Computed values

bare Co(0001), surface Co atom (bonded to 9 Co, and to 2 C of the adsorbate; 0.2 Å above the adsorbate-free surface's top heavy atom) beside the adsorbed product of the step ZnEt* → Zn* + Et* (earlier: ZnEt2 dissociates at its bond to Et), coverage 1.19 per nm² / r2SCAN ΔSCF on r2SCAN+rVV10 geometries (remark: its lab check passed, but had no case like this; its calibration, in a metal, may not carry over; the product may have lower forms; about the mean of a spin-split line) / EB(Co 2p3/2) (EF = 0, calibrated to one experimental line) 778.38 eV